Calculations on Au5LaF8 in I-4m2 with DFT-PBEsol yield a lowest optical phonon at the zone centre (negative if imaginary) of -44.77 cm⁻¹.